Computed values

HSE run on monoclinic Hg3CdMg2O6 (C2/m) finished: theoretical smallest valence-to-conduction band gap at the same k-point = 3.141 eV, hole effective mass (harmonic mean over directions) = 1.569 m₀
PET-OMAD-S (machine-learned potential) run on ScSbSe3, ultrathin sheet, biaxial in-plane strain ε = +0.8% finished: strain energy = 0.911 meV atom⁻¹, average in-plane stress σ2D (+ tensile, − compressive) = 0.677 N/m
r²SCAN run on rhombohedral ZnCu2PdY4 (R-3m) finished: single-crystal elastic constant C33 = 127.8 GPa, single-crystal elastic constant C44 = 36.94 GPa, Poisson's ratio (Voigt–Reuss–Hill average) = 0.296, longitudinal sound velocity vl (polycrystalline) = 4.456 km/s, transverse wave speed cT in a polycrystalline solid = 2.400 km/s, Debye characteristic temperature from elastic data = 287.3 K
PET-MAD-S 1.6 (machine-learned potential) run on orthorhombic Sn4GaMg3 (Pmmm) finished: atomic volume = 23.0 A^3/atom
HSE run on tetragonal Pt2BaP (I4_1/amd) finished: frequency of the lowest Γ-point optical mode (negative values denote imaginary frequencies) = 24.11 1/cm
rMS-RPBEl run on orthorhombic PbSnFe (Ima2), non-spin-polarized finished: theoretical energy gap = 0.00 eV
PET-OMat-S (machine-learned potential) run on tetragonal In3Y2Ce (P4/mmm) (remark: without LO-TO splitting) finished: top zone-centre optical mode = 145 1/cm
WC run on Mo2ZrTiSi4 (Pm) finished: density of electronic states g(E) within roughly 0.2 eV on either side of the Fermi level = 0.727 states/eV per atom